AuInBi (P63mc) by DFT (r2SCAN) → density of states within about 0.2 eV of the Fermi level 0.459 states/eV per atom
MnNiSe<sub>2</sub> (P-3m1, #164), neutral Se-on-Ni antisite (Se<sub>Ni</sub>), cell size N<sub>atoms</sub> = 36 by DFT (r2SCAN) → density of states within about 0.4 eV of the Fermi level 0.597 states/eV per atom, spin polarisation near the Fermi level -31.11 %, net spin moment of the cell 56.51 μB, largest spin moment on one atom 4.529 μB
Fe<sub>3</sub>N<sub>2</sub> (Pnma, #62) by HISS → magnetic moment 2.0 μB/atom
NaSr<sub>2</sub>RuO<sub>6</sub> (P2<sub>1</sub>/c, #14), neutral O vacancy (V<sub>O</sub>) (site 2 of 3), cell size N<sub>atoms</sub> = 40 by r2SCAN+rVV10 → net spin moment of the cell 6 μB, largest spin moment on one atom 0.953 μB
Nb<sub>2</sub>Rh<sub>5</sub>Pt<sub>5</sub> (100) surface (C2/m, #12), t<sub>film</sub> = 5.2 Å by DFT-PBEsol → density of states within about 0.2 eV of the Fermi level 0.986 states/eV per atom
Sr<sub>3</sub>Mg<sub>3</sub>Ga<sub>8</sub> (C2/m, #12), neutral Sr vacancy (V<sub>Sr</sub>) (site 1 of 2), cell size N<sub>atoms</sub> = 28 by DFT (LDA) → density of states within about 0.4 eV of the Fermi level 0.323 states/eV per atom
Sc5Sb4S (Immm) by rMS-RPBEl → density of states within about 0.4 eV of the Fermi level 0.278 states/eV per atom
MnNi<sub>2</sub>Cu (100) surface (I4/mmm, #139), t<sub>film</sub> = 7.2 Å by HSEsol → theoretical band gap 0.0 eV
In<sub>4</sub>NAs<sub>2</sub>Sb (R3m, #160), neutral Sb-on-In antisite (Sb<sub>In</sub>) (next to 1 As and 3 N), 32-site supercell, all Δμ = 0 relative to the elemental phases by DFT (r2SCAN) → formation energy 1.1 eV
hexagonal iron monogermanide (10-11) surface, t<sub>film</sub> = 10.6 Å by HSE12s (remark: doubtful) → work function 4.7 eV
Ti<sub>2</sub>MnTe<sub>6</sub> (C2/m, #12), 2D form, 1-layer by r2SCAN+rVV10 → formation energy -0.6 eV/atom
CsNaTlBi (R3m, #160), neutral Na vacancy (V<sub>Na</sub>), 32-site supercell, all Δμ = 0 relative to the elemental phases by PET-OMat-S (machine-learned potential) → formation energy 0.8 eV
CaNiIn<sub>4</sub> (110) surface (Cmcm, #63), t<sub>film</sub> = 12.7 Å by DFT (LDA) → density of states within about 0.2 eV of the Fermi level 0.489 states/eV per atom
CaY2HfAs4 (P2/m), Bi substituting for Ca, 1 in 4 by DFT-PBEsol → density of states within about 0.4 eV of the Fermi level 0.166 states/eV per atom
ordered In<sub>0.5</sub>Al<sub>0.5</sub>S (010) surface (Ima2, #46), t<sub>film</sub> = 9.0 Å by mBEEF → ionization potential 5.9 eV
Pd<sub>3</sub>Te<sub>2</sub>Se<sub>2</sub> (Cm, #8) by r2SCAN+SOC (remark: doubtful: it includes the strain energy of another functional's geometry) → formation energy -0.3 eV/atom
CaLa<sub>2</sub>CoBi (P4/mmm, #123), neutral Bi self-interstitial (Bi<sub>i</sub>), 30-site supercell, all Δμ = 0 relative to the elemental phases by MACE-MPA-0 (machine-learned potential) → formation energy 1.3 eV
RbK2P (No. 225) by PET-MAD-S 1.6 (machine-learned potential) → bulk modulus 18 GPa
Mg<sub>2</sub>FeRh<sub>4</sub>Ge (P4/mmm, #123), neutral Rh-on-Mg antisite (Rh<sub>Mg</sub>) (site 2 of 2), 32-site supercell, all Δμ = 0 relative to the elemental phases by DFT-PBEsol → formation energy 2.0 eV
La<sub>2</sub>Sb (100) surface (I4/mmm, #139), t<sub>film</sub> = 9.1 Å by WC → work function 2.2 eV
rock-salt ZnO (Fm-3m), Ag substituting for Zn, 1 in 16 by vdW-DF2 (remark: doubtful) → net spin moment of the cell 0.317 μB, largest spin moment on one atom 0.098 μB
SrPbAl2O6 (No. 225) by MACE-MPA-0 (machine-learned potential) → elastic Debye temperature 473.6 K
Li<sub>3</sub>Ba<sub>3</sub>SbBi<sub>2</sub> (P-62m, #189) by DFT-PBEsol → bulk modulus 30 GPa
InGeI<sub>3</sub> (Cmcm, #63) by DFT-PBEsol → transverse speed of sound in a polycrystal 1.387 km/s, elastic Debye temperature 141.9 K
Na<sub>5</sub>Co<sub>2</sub>S<sub>4</sub>Br (I4mm, #107) by HISS → theoretical widest gap near the Fermi level 4.148 eV, theoretical gap between filled and empty levels 4.148 eV, largest spin moment on one atom 2.482 μB
La<sub>6</sub>In<sub>2</sub>N (111) surface (Fm-3m, #225), t<sub>film</sub> = 17.5 Å by HISS (remark: doubtful: it includes the strain energy of another functional's geometry) → surface energy 0.8 J/m2
K<sub>3</sub>NbO<sub>2</sub>S<sub>2</sub> (Fmm2, #42) by DFT-PBEsol → formation energy -1.8 eV/atom
Ba<sub>3</sub>Ti<sub>2</sub>MnO<sub>9</sub> (P-3m1, #164), neutral O vacancy (V<sub>O</sub>) (next to 2 Ti), cell size N<sub>atoms</sub> = 45 by PBEsol+U → theoretical gap between filled and empty levels 0.000 eV
TlNbOBr<sub>4</sub> (C2, #5) by hybrid DFT (HSE06) → theoretical band gap 1.8 eV
Mg<sub>4</sub>NiB<sub>15</sub> (Cm, #8), closely spaced impurity pair by DFT (r2SCAN) (remark: doubtful: the reference from which the result counts may be unsound) → interaction energy of the pair (negative for attraction) -0.972 eV
Ag<sub>3</sub>Te (P6<sub>3</sub>/mmc, #194) by DFT-PBEsol → formation energy 0.0 eV/atom
W<sub>4</sub>Rh<sub>5</sub>Zn (P4/mmm, #123) by SCAN → density of states within about 0.4 eV of the Fermi level 0.460 states/eV per atom